We ran r2SCAN+rVV10 on La2 Pt1 Te1 (space group R3m) and found that its PDOS(EF) of lanthanum 5d orbitals per eV per atom of La is 0.37, its PDOS(EF) of lanthanum 4f orbitals per eV per atom of La is 0.038, its PDOS(EF) of platinum 5d orbitals per eV per atom of Pt is 0.042, its PDOS(EF) of tellurium 5s orbitals per eV per atom of Te is 0.002 and its PDOS(EF) of tellurium 5p orbitals per eV per atom of Te is 0.059.
We ran r²SCAN on H1 Pa1 Ru3 (space group Pm-3m) and found that its PDOS(EF) of protactinium 6d orbitals per eV per atom of Pa is 0.41, its PDOS(EF) of protactinium 5f orbitals per eV per atom of Pa is 0.32, its PDOS(EF) of ruthenium 4d orbitals per eV per atom of Ru is 0.71 and its PDOS(EF) of hydrogen 1s orbitals per eV per atom of H is 0.017.
When RuNb3S6 (space group P6322) is calculated with r²SCAN, the PDOS(EF) of ruthenium 4d orbitals per eV per atom of Ru is 0.74, the PDOS(EF) of niobium 4d orbitals per eV per atom of Nb is 0.33 and the PDOS(EF) of sulfur 3p orbitals per eV per atom of S is 0.11.
We ran r2SCAN+rVV10 on Y2PI2 (space group P-3m1) and found that its PDOS(EF) of yttrium 4d orbitals per eV per atom of Y is 0.59, its PDOS(EF) of phosphorus 3p orbitals per eV per atom of P is 0.052 and its PDOS(EF) of iodine 5p orbitals per eV per atom of I is 0.052.
We ran r²SCAN on S3 Se4 Y8 Zn1 (space group R-3m) and found that its PDOS(EF) of yttrium 4d orbitals per eV per atom of Y is 0.76, its PDOS(EF) of zinc 3d orbitals per eV per atom of Zn is 0.016, its PDOS(EF) of selenium 4p orbitals per eV per atom of Se is 0.12 and its PDOS(EF) of sulfur 3p orbitals per eV per atom of S is 0.061.
We ran r²SCAN on Bi2 C1 Ti4 (space group Pbam) and found that its PDOS(EF) of titanium 3d orbitals per eV per atom of Ti is 1.07, its PDOS(EF) of carbon 2p orbitals per eV per atom of C is 0.034, its PDOS(EF) of bismuth 6s orbitals per eV per atom of Bi is 0.015 and its PDOS(EF) of bismuth 6p orbitals per eV per atom of Bi is 0.14.
When La2Sb2TeS (space group P4mm) is calculated with r2SCAN+rVV10, the PDOS(EF) of lanthanum 5d orbitals per eV per atom of La is 0.030, the PDOS(EF) of lanthanum 4f orbitals per eV per atom of La is 0.014, the PDOS(EF) of antimony 5s orbitals per eV per atom of Sb is 0.035, the PDOS(EF) of antimony 5p orbitals per eV per atom of Sb is 0.16, the PDOS(EF) of tellurium 5s orbitals per eV per atom of Te is 0.001 and the PDOS(EF) of tellurium 5p orbitals per eV per atom of Te is 0.012.
We ran r²SCAN on Co1 Cu1 Ge1 Ir1 (space group F-43m) and found that its PDOS(EF) of cobalt 3d orbitals per eV per atom of Co is 0.36, its PDOS(EF) of iridium 5d orbitals per eV per atom of Ir is 0.27, its PDOS(EF) of copper 3d orbitals per eV per atom of Cu is 0.14, its PDOS(EF) of germanium 4s orbitals per eV per atom of Ge is 0.018 and its PDOS(EF) of germanium 4p orbitals per eV per atom of Ge is 0.14.
When ordered BaRh2Sb1.5As0.5 (space group P-4m2) is calculated with r²SCAN, the PDOS(EF) of barium 5d orbitals per eV per atom of Ba is 0.42, the PDOS(EF) of rhodium 4d orbitals per eV per atom of Rh is 0.61, the PDOS(EF) of antimony 5s orbitals per eV per atom of Sb is 0.032, the PDOS(EF) of antimony 5p orbitals per eV per atom of Sb is 0.44, the PDOS(EF) of arsenic 4s orbitals per eV per atom of As is 0.047 and the PDOS(EF) of arsenic 4p orbitals per eV per atom of As is 0.27.
We ran r2SCAN+rVV10 on CsCl-type PuTe and found that its PDOS(EF) of plutonium 6d orbitals per eV per atom of Pu is 0.21, its PDOS(EF) of plutonium 5f orbitals per eV per atom of Pu is 1.68, its PDOS(EF) of tellurium 5s orbitals per eV per atom of Te is 0.002 and its PDOS(EF) of tellurium 5p orbitals per eV per atom of Te is 0.065.
We ran r²SCAN on Hf1 Ru1 Sc4 (space group P4/mmm) and found that its PDOS(EF) of scandium 3d orbitals per eV per atom of Sc is 0.78, its PDOS(EF) of hafnium 5d orbitals per eV per atom of Hf is 1.06 and its PDOS(EF) of ruthenium 4d orbitals per eV per atom of Ru is 0.099.
When Ir2 Ti3 W1 (space group P4/mmm) is calculated with r²SCAN, the PDOS(EF) of titanium 3d orbitals per eV per atom of Ti is 0.48, the PDOS(EF) of tungsten 5d orbitals per eV per atom of W is 0.61 and the PDOS(EF) of iridium 5d orbitals per eV per atom of Ir is 0.58.